Computed values

| Formula | Symmetry | Theory | Theoretical smallest direct gap [eV] |
|---|---|---|---|
| ScGeBiTe4 | R3m, no. 160 | HSE06 | 1.116 |